HSE06 on r2SCAN geometries gives cubic SrF₂ (Fm3̄m) (fluorite phase, (001)[110] shear deformation with the remaining strain components free to relax) (remark: the same calculation in r2SCAN missed its lab check; in r2SCAN an instability sets in before the peak) an ideal shear strength (estimated at the r2SCAN peak strain) of 5.87 GPa.

RPBE//rev-vdW-DF2 predicts that the reaction H2* → 2 H* on Ru/Si-terminated CsCl-type RuSi(110) precovered with 14.4 H per nm² (0.97 nm² cell) (remark: getting through the layer probably has a higher barrier) has an activation energy from the adsorbed reactant of 0.19 eV, a reverse activation energy relative to the separately adsorbed products of 0.10 eV and a transition-state level on the energy profile, with the gas-phase reactant as zero of 0.20 eV.

PBEsol ΔSCF on r2SCAN+rVV10 geometries predicts that a surface O atom (bonded to 3 Zn, and to Al of the adsorbate; 1.5 Å below the adsorbate-free surface's top heavy atom) beside the adsorbed product of the step O-H* + AlCl3 → O-AlCl2* + HCl on hydroxylated wurtzite ZnO(10-10), with 3.0 terminal OH, 3.0 bridging OH and 3.0 H2O per nm² (coverage 0.75 per nm²) (remark: its lab check passed, but had no case like this; the product may have lower forms) has an O 1s core-level binding energy (CLBE, from the surface's pre-adsorption vacuum level, aligned to one measured peak) of 535.95 eV and an O 1s binding energy shift relative to the substrate peak of 0.91 eV.

DD-PBE0 on HSE06 geometries predicts that B(Ga)-Mn(Ga) in wurtzite GaN (P6₃mc) (charge +2, spin 1, about Cs symmetry, nucleus: N with 1 Mn at 1.69 Å and 2 Ga at 2.00 Å, 1.69 Å from the atom with the most spin) has an isotropic ¹⁴N hfcc of -2.98 MHz, a ¹⁴N anisotropic hyperfine constant b (A∥ = a + 2b) of -1.78 MHz, a quadrupolar coupling constant CQ for nitrogen-14 of 0.79 MHz and a local spin population from Voronoi analysis of -0.038 electrons.

r2SCAN+rVV10//rev-vdW-DF2 predicts that HCOO adsorbed on Ru(10-15) precovered with 8.9 O per nm² (1.35 nm² cell) (remark: the same calculation in rev-vdW-DF2 missed its lab check on clean surfaces; the search may have missed a lower arrangement of the layer) has a formation energy w.r.t. H₂O(g) + CH₄(g) + H₂(g) of 1.00 eV and a change in adsorption energy relative to the clean surface (positive = weaker binding) of 0.91 eV.

r2SCAN ΔSCF gives a Zn atom (neighbours O at 1.94, 1.94, 1.98, 2.05 and 2.50 Å; nearest metal Ga at 2.78 Å) in non-crystalline In–Ga–Zn oxide with [In]:[Ga]:[Zn] = 2:1:3 (non-defective cell, melt-quench realization 4) (remark: not checked against measurements; a learned potential made the glass) a Zn 2p chemical shift in binding energy, referenced to the average of all Zn sites in the defect-free film of 0.02 eV.

HSE06-D3(BJ)//r2SCAN+rVV10 gives the reaction O-H* + In(acac)3 → O-In(acac)2* + Hacac (first ligand exchange) on α-cristobalite SiO₂(101) with a single-silanol density of 4.9 nm⁻² (calculated in a cell of 1.63 square nanometers) a theoretical gap between the highest occupied and lowest unoccupied levels of the unreacted thin slab (surface states included) of 7.75 eV, a highest occupied level of the slab relative to the vacuum level before the reaction of -9.20 eV, a slab LUMO energy relative to vacuum before the reaction step of -1.44 eV, a theoretical E_LUMO − E_HOMO of the thin slab in the TS configuration (surface states counted) of 4.07 eV, a theoretical thin-slab band gap including surface states after the reaction and removal of any gaseous product of 4.26 eV and a post-reaction HOMO level of the slab relative to E_vac (any gaseous by-product removed) of -6.44 eV.

HSE06 on r2SCAN geometries predicts that a Ga atom (bonded to 5 O at 1.87 to 2.03 Å) (the lower in coupling of 2 such) in am-Ga₂O₃ (non-defective cell, melt-quench realization 7) (remark: such values missed their lab check; a learned potential made the glass) has a ⁷¹Ga NMR quadrupolar coupling parameter C_Q of -15.5 MHz.

harmonic transition-state theory on RPBE//rev-vdW-DF2 predicts that the reaction Ir(C2H4)(Cp)* → Ir(C2H4)* + (Cp)* on Ir(100) has a log10 of the reverse rate coefficient in s⁻¹ per surface site at 300 °C, for unit coverages of the reacting species of -0.8.

HSE06//r2SCAN+rVV10 predicts that Si(111), with one H on each top Si atom, after adsorbing 1.7 HCl per nm² (1.15 nm² cell) (remark: a rebuilt layer, which a real surface needn't reach; r2SCAN+rVV10 missed its lab check on level shifts) has a vacuum level shift relative to the unmodified surface, referenced to the electrostatic potential deep in the slab of 0.30 eV.

ωB97M-V//ωB97X-D3(BJ) predicts that the gas-phase abstraction reaction Al(CH₃CH(CH₃)O)(CH₃)₂ + CF₃ → Al(CH₃C(CH₃)O)(CH₃)₂ + CHF₃ (remark: this method missed its lab check on activation energies) has an activation enthalpy at 298 K relative to the separated reactants on the doublet surface of 0.6 kJ/mol.

HSE06 on r2SCAN geometries predicts that an O atom (bonded to 3 Ga; 3.95 Å from the defect) at interstitial H (charge +1; as a hydroxyl; nearest metals Ga at 2.4 Å, Zn at 2.5 Å, Ga at 3.0 Å, Ga at 3.1 Å and Ga at 3.2 Å) in amorphous Ga-Zn oxide (Ga:Zn = 5:1) (remark: such values missed their lab check; a learned potential made the glass) has a C_Q (e²qQ/h) of ¹⁷O of 5.48 MHz.

transition-state theory on RPBE//r2SCAN+rVV10 gives the reaction C(CH3)3* → H* + CH2C(CH3)2(g) (β-hydride elimination; the group's β H atom goes to a surface Sb atom that is bonded to its site) at two bonded surface atoms (Al-C(CH3)3 and bare Sb) on otherwise clean AlSb(110) surface (cell cross-section 1.61 nm² parallel to the surface) (remark: not checked against measurements; a lower path may exist) a log10(k/s⁻¹) at 400 °C of 0.5, a log10(k/s⁻¹) at 550 °C of 2.8 and a log10(k/s⁻¹) at 700 °C of 4.4.

harmonic transition-state theory on RPBE//rev-vdW-DF2 predicts that Al(CH₃)₂Cl(ads) → Al(CH₃)₂(ads) + Cl(ads) on Al/Cu-terminated θ-CuAl₂(101) has a log10 kf(200 °C) in s⁻¹ of 12.7, a log10 kf(300 °C) in s⁻¹ of 12.8, a log10 kf(400 °C) in s⁻¹ of 12.9, a log10 of the reverse rate coefficient in s⁻¹ per surface site at 300 °C, for unit coverages of the reacting species of 12.4 and a common logarithm of the reaction probability per molecule striking the surface from the gas at 300 °C of -0.6.

rev-vdW-DF2 gives SiH₃N(CH₃)₂(ads) → SiH₂N(CH₃)₂(ads) + H(ads) on RhSi(011) (MnP structure, b < a < c), Si termination, Si precoverage 12.6 nm⁻² (1.58 nm² of surface per periodic cell) (remark: this method missed its lab check on clean surfaces' barriers; the search may have missed a lower arrangement of the layer) an activation energy from the adsorbed reactant of 0.35 eV and a transition-state level on the energy profile, with the gas-phase reactant as zero of -0.49 eV.

DFT-r2SCAN gives an O atom (bonded to 3 In; to 4 In without the defect; 2.95 Å from the defect) at interstitial H (charge -1; as H on metal; nearest metals In at 1.8 Å, In at 1.9 Å, In at 2.8 Å, Ga at 3.1 Å and In at 3.5 Å) in non-crystalline In–Ga–Zn oxide with [In]:[Ga]:[Zn] = 5:1:6 (remark: such values missed their lab check; a learned potential made the glass; usually not the lowest form at this charge; includes a lasting rearrangement of the glass) a C_Q (e²qQ/h) of ¹⁷O of 4.13 MHz and an asymmetry parameter of the nuclear quadrupole interaction of 0.43.